DFT results

At the r2SCAN level, a neutral aluminum monovacancy (VAl) in cesium tetrafluoroaluminate (CsAlF4) (space group #189) (under aluminum-rich conditions) shows a formation energy without structural relaxation of 18.82 eV and a net magnetic moment change Δμ of 1 μ_B.
According to r2SCAN, a neutral Er vacancy in Er2RhSi3 (space group P63/mmc) (site 2b at 0 0 0.25, Er-rich) has a formation energy without structural relaxation of 4.58 eV and a change in total magnetic moment excluding 4f moments of 0.0 μ_B.